Computed values

Task: estimate the r²SCAN result for F occupying the oxygen site in underdense a-InGaZnO4 (ρ = 5.24 g cm⁻³) (O site originally coordinated by two Zn (2.02, 2.04 Å) and two In (2.22, 2.23 Å), Fermi level at the CBM, relative to ½F2 and ½O2) (remark: a learned potential made the glass; not checked against measurements; one site in one model).
Answer: formation energy (charge +1) -1.19 eV

Q: What does optB88-vdW//rev-vdW-DF2 give for IrI* on Ir(111) (remark: the same calculation in rev-vdW-DF2 missed its lab check)?
A: The formation energy (against Ir(s), HI(g) and H2(g)) is -0.46 eV.

Q: What does r2SCAN+rVV10//rev-vdW-DF2 give for Zn(C2H5)2Cl adsorbed on Ru(0001) (remark: the same calculation in rev-vdW-DF2 missed its lab check)?
A: The formation energy (against Zn(s), CH4(g), HCl(g) and H2(g)) is 0.43 eV.

Q: What does HISS give for a Si vacancy near the interface of SiO2 on Si0.75Ge0.25(001) strained to Si (3.3 Å into the Si0.75Ge0.25 from interface 2, at a site bonded to 1 Ge + 3 Si, Fermi level at the VBM of Si0.75Ge0.25, against Si) (remark: one site in one model; a nearby site is lower; a lower state of another sort isn't counted; not converged with the cell's size; not checked against measurements)?
A: The formation energy (charge +1) is 3.71 eV.

Task: estimate the optB88-vdW//rev-vdW-DF2 result for BHOC(CH3)(CHC(CH3)(O))* on Rh(111) (remark: the same calculation in rev-vdW-DF2 missed its lab check).
Answer: formation energy (against BH3(g), H2O(g), CH4(g) and H2(g)) 1.61 eV

Task: estimate the r²SCAN result for oxygen interstitial in a-In2O3 (at a site where it rests at charge 0 as a peroxide ion, with O bonded to In at 2.24 Å, In at 2.37 Å, In at 2.47 Å, and O bonded to In at 2.28 Å, In at 2.29 Å, In at 2.31 Å, Fermi level at the conduction band minimum, against ½O2) (remark: a learned potential made the glass; not checked against measurements, and a related check on crystals missed; one site in one model).
Answer: formation energy (charge 0) 0.43 eV and formation energy (charge -2) -0.19 eV

Task: estimate the RPBE//rev-vdW-DF2 result for BN adsorbed on Si-terminated TaSi2(10-12) (remark: the same calculation in rev-vdW-DF2 missed its lab check).
Answer: formation energy (against BH3(g), NH3(g) and H2(g)) -0.72 eV

Q: What does rev-vdW-DF2 give for SiHBr adsorbed on Mo(110) (remark: this method missed its lab check; some starts fell apart, so it may be short-lived)?
A: The formation energy (against SiH4(g), HBr(g) and H2(g)) is -2.73 eV.

Q: What does r2SCAN+rVV10//rev-vdW-DF2 give for CH3NCH adsorbed on the NiSi (010) facet terminated by nickel and silicon (b axis shortest, c axis longest) (remark: the same calculation in rev-vdW-DF2 missed its lab check)?
A: The formation energy (against CH4(g), NH3(g) and H2(g)) is 1.48 eV.

Task: estimate the r²SCAN result for near-interfacial O_i defect in an a-Al2O3/a-InGaZnO4 stack (3.9 Å into the amorphous InGaZnO4 from interface 1, bonded to 1 Ga + 2 O at charge +2, bonded to 1 Ga + 2 In at charge -2, Fermi level at the VBM of amorphous InGaZnO4, against O2 molecules) (remark: one site in one model; its depth differs with its charge; not checked against measurements).
Answer: formation energy (charge +1) 0.50 eV

Q: What does HSE give for one N atom replacing one O atom in amorphous In-Ga-Zn oxide (In:Ga:Zn atomic ratio 10:1:1) (parent site O, CN = 3: Ga 1.87 Å, In 2.19 Å, In 2.31 Å, Fermi level: CBM, references: ½N2, ½O2) (remark: a learned potential made the glass; not checked against measurements, and a related check on crystals missed; one site in one model)?
A: The formation energy (charge +1) is 5.16 eV and the formation energy (charge -1) is 4.41 eV.

Q: What does r2SCAN+rVV10//rev-vdW-DF2 give for Cu(CF3C(O)CC(CF3)O)(hfac) adsorbed on Cu(111) (hfac: hexafluoroacetylacetonate) (remark: the same calculation in rev-vdW-DF2 missed its lab check)?
A: The formation energy (against Cu(s), H2O(g), CH4(g), HF(g) and H2(g)) is 20.27 eV.

Task: estimate the HISS result for one added water molecule (whole or as two hydroxyls) in amorphous In-Zn oxide (In:Zn = 5:1) (mean over sites beside voids, Fermi level at the conduction band minimum, against water vapour) (remark: a learned potential made the glass; not checked against measurements, and a related check on crystals missed; without dispersion).
Answer: formation energy (charge 0, as two hydroxyls) -1.42 eV and formation energy (charge 0, as a whole molecule) -0.57 eV

Q: What does r2SCAN+rVV10//rev-vdW-DF2 give for AlFI3 adsorbed on Al-terminated γ-TiAl(110) (remark: the same calculation in rev-vdW-DF2 missed its lab check; the slab's lower magnetic state isn't used)?
A: The formation energy (against Al(s), HF(g), HI(g) and H2(g)) is -6.50 eV.

Task: estimate the RPBE//rev-vdW-DF2 result for the Al/Ir-terminated IrAl(110) surface with adsorbed Al(CH3CH(CH2)CH3)F (remark: the same calculation in rev-vdW-DF2 missed its lab check).
Answer: formation energy (against Al(s), CH4(g), HF(g) and H2(g)) 0.47 eV

Task: estimate the HSE result for substitutional F on the O site in amorphous In-Ga-O (In:Ga = 2:1) (avg. of 6 sites, 1 In + 1 Ga around the defect anion, E_F = E_CBM, vs. ½F2 and ½O2) (remark: a learned potential made the glass; not checked against measurements).
Answer: formation energy (charge +1) -1.16 eV

Task: estimate the HSE result for interstitial F in amorphous In-Ga-Zn-O with an In:Ga:Zn atomic ratio of 2:3:1 (site occupied as fluoride at defect charge -1, F lying 1.91 Å from one Ga and 2.02 and 2.05 Å from two Zn cations, electron chemical potential at the CBM, ½F2 reference state) (remark: a learned potential made the glass; not checked against measurements; one site in one model).
Answer: formation energy (charge -1) -3.34 eV

Q: What does HSE06 (relaxed in HSE06) give for interstitial Cl in amorphous In-Ga-Zn-O with an In:Ga:Zn atomic ratio of 1:1:2 (E_F = E_CBM, with respect to ½Cl2, site geometry at charge -1: chloride ion, d(Cl–Zn) = 2.31 and 2.62 Å) (remark: a learned potential made the glass; not checked against measurements; one site in one model)?
A: The formation energy (charge -1) is -0.97 eV.

Task: estimate the DD-PBE0 result for interstitial O in amorphous In-Ga-Zn-O with an In:Ga:Zn atomic ratio of 1:4:1 (at a site where it rests at charge 0 as a peroxide ion, with O bonded to Ga at 1.96 Å, In at 2.28 Å, and O bonded to Ga at 1.97 Å, Ga at 2.11 Å, Fermi level at the conduction band minimum, against ½O2) (remark: a learned potential made the glass; not checked against measurements, and a related check on crystals missed; a single hole may be bound too weakly; one site in one model).
Answer: formation energy (charge -1) -0.07 eV

Task: estimate the r2SCAN+rVV10//rev-vdW-DF2 result for SiH2CH3 on tetragonal MoSi2(112) with Si termination (remark: the same calculation in rev-vdW-DF2 missed its lab check).
Answer: formation energy (against CH4(g), SiH4(g) and H2(g)) -0.67 eV

Q: What does HSE06 (relaxed in HSE06) give for interstitial O in amorphous In-Ga oxide (In:Ga = 1:1) (at a site where it rests at charge 0 as a peroxide ion, with O bonded to In at 2.24 Å, In at 2.39 Å, In at 2.63 Å, and O bonded to In at 2.13 Å, In at 2.17 Å, Ga at 2.34 Å, Fermi level at the conduction band minimum, against ½O2) (remark: a learned potential made the glass; not checked against measurements, and a related check on crystals missed; one site in one model; a lower form of another sort isn't counted)?
A: The formation energy (charge -1) is 0.39 eV.

Task: estimate the r²SCAN result for interstitial F in amorphous In-Ga-Zn oxide (In:Ga:Zn = 5:1:3) (mean over sites, Fermi level at the conduction band minimum, against ½F2) (remark: a learned potential made the glass; not checked against measurements).
Answer: formation energy (charge -1) -2.90 eV

Task: estimate the HISS result for interstitial H near the interface of HfO2/SiO2 on Si0.75Ge0.25(001) strained to Si (1.6 Å into the amorphous SiO2 from interface 1, the upper (001) face of Si0.75Ge0.25 against SiO2, bonded to 1 O at charge +1, bonded to 1 Si at charge -1, Fermi level at the VBM of Si0.75Ge0.25, against H2 molecules) (remark: one site in one model; a lower state of another sort isn't counted; its depth differs with its charge; not checked against measurements).
Answer: formation energy (charge +1) 1.09 eV

Task: estimate the HISS result for interstitial Cl in amorphous In-Ga-Zn-O with an In:Ga:Zn atomic ratio of 1:3:2 (at a site where it relaxes in charge state -1 to a chloride ion with one Cl–Ga bond of 2.39 Å and two Cl–Zn bonds of 2.49 and 2.64 Å, Fermi level at the CBM, relative to ½Cl2) (remark: a learned potential made the glass; not checked against measurements; one site in one model).
Answer: formation energy (charge -1) -1.49 eV

Task: estimate the RPBE//rev-vdW-DF2 result for AlH(N(CH3)3) adsorbed on Al-terminated θ-CuAl2(001) (remark: the same calculation in rev-vdW-DF2 missed its lab check).
Answer: formation energy (against Al(s), CH4(g), NH3(g) and H2(g)) 2.83 eV

Q: What does RPBE//rev-vdW-DF2 give for CH2CHC adsorbed on the N termination of epsilon-TaN(10-11) (remark: the same calculation in rev-vdW-DF2 missed its lab check)?
A: The formation energy (against CH4(g) and H2(g)) is 3.14 eV.

Q: What does rev-vdW-DF2 give for CH3N(CH2)CH3 on Al/Sc-terminated Al3Sc(111) (remark: this method missed its lab check)?
A: The formation energy (against CH4(g), NH3(g) and H2(g)) is 2.02 eV.

Task: estimate the HSE result for an O vacancy near the interface of Al2O3 on As-terminated In0.5Ga0.5As(001) (1.0 Å into the amorphous Al2O3 from interface 1, the upper As-terminated (001) face of In0.5Ga0.5As against Al2O3, at a site bonded to 3 Al, Fermi level at the VBM of In0.5Ga0.5As, against O2 molecules) (remark: one site in one model; includes a wider rearrangement of the stack; not converged with the cell's size; not checked against measurements).
Answer: formation energy (charge 0) 4.76 eV

Q: What does r2SCAN+rVV10//rev-vdW-DF2 give for CH2CHCHC* on Ni(111) (remark: the same calculation in rev-vdW-DF2 missed its lab check)?
A: The formation energy (against CH4(g) and H2(g)) is 4.27 eV.

Q: What does r²SCAN give for one added water molecule (whole or as two hydroxyls) in amorphous Ga-Zn oxide (Ga:Zn = 1:1) (at a site beside a void where it rests at charge 0 as two hydroxyls, with O bonded to Zn at 2.10 Å, Zn at 2.16 Å, Ga at 2.16 Å, and O bonded to Ga at 1.88 Å, Zn at 2.17 Å, Zn at 2.44 Å, Fermi level at the conduction band minimum, against water vapour) (remark: a learned potential made the glass; not checked against measurements, and a related check on crystals missed; without dispersion; one site in one model)?
A: The formation energy (charge 0) is -1.20 eV.

Q: What does r2SCAN+rVV10//rev-vdW-DF2 give for NH2 adsorbed on the Si-terminated HfSi(210) surface (b < c < a) (remark: the same calculation in rev-vdW-DF2 missed its lab check)?
A: The formation energy (against NH3(g) and H2(g)) is -0.86 eV.

Q: What does RPBE//rev-vdW-DF2 give for cyclo[CH2CH2CH2CH2CH]* on Si-terminated NiSi2(111) (remark: the same calculation in rev-vdW-DF2 missed its lab check)?
A: The formation energy (against CH4(g) and H2(g)) is 4.38 eV.